First-principles data

baddeleyite-type HfO2, Mg_{Hf}–S_{O} center by HSE06 hybrid DFT (remark: Mg_Hf–S_O(+4) may not be converged) → net spin moment (charge +4) 0 μB